Simulation summary

Crystal  Symmetry  System  Theory  Result
CdBe3S3Se  Pmm2  +1.5% uniaxial strain along [100]  TM  strain energy 1.317 meV/atom; stress along the uniaxial loading direction (positive for tension) 1.719 GPa
SeO2  P42/mbc  +0.75% shear strain between [110] and [001]  TASK  calculated minimum vertical band gap 4.796 eV